Simulation summary

formula & symmetry & system & method & work function [eV] \\
\hline
(001) Al5 Ni1 surface & P2/m & thickness t = 6.5 Å & r²SCAN & 4.1 \\